Formula; Space group; Case; Method; Remark; Result
Pt4Pd5In4; P-1; neutral Pd vacancy (site 3 of 3), 26-atom cell, from the pure elements; PET-OMAD-S (machine-learned potential); -; formation enthalpy 1.09 eV
BiSb3SeTe5; Pm, monoclinic; -; B3LYP; -; "strong-absorption onset (α = 10 μm⁻¹) 1.453 eV; optical reflectance for 589 nm light 60.94 %; refractive index at 589 nm 6.422; extinction coefficient k at 589 nm 3.267; refractive index at 193 nm 0.809; extinction coefficient k at 193 nm 1.556"
TiRu2Si; -; (110) film, about 15 Å thick, with Pb for the outermost Si; DFT-r2SCAN; -; E_vac − E_F 4.14 eV
PtAl3; Pnma; -; DFT (LDA); doubtful: it includes the strain energy of another functional's geometry; enthalpy of formation -0.69 eV/atom